Computed values

- Li2RbPS4 (I-42m): PBEsol (remark: without LO-TO splitting) highest-frequency Γ mode without LO–TO splitting 532 cm⁻¹